With vdW-DF-cx, we obtain for Pb2Si2Ge3C in Fmm2 (remark: doubtful: it includes the strain energy of another functional's geometry) a formation energy referenced to the P-4m2 phases of PbSiGe2 and PbSiC2 of 76.91 meV/atom.